Computed values

Task: estimate the HSE06-D3(BJ)//r²SCAN+rVV10 with a ωB97M-V cluster correction result for the etch step (*Si)2(*SiH)Si(CH3) + H2O(g) → (*Si)2Si(CH3)(OH) + *SiH2 (H2O breaking the Si-Si dimer bond) on Si(100)-(2×1):H with one H per dimer atom (1.18 nm² surface cell) (remark: not checked against measurements).
Answer: adsorption energy ΔE_ads of the unreacted species (more negative = more strongly bound) -0.18 eV and energy of the product state with respect to the non-interacting reactants -0.80 eV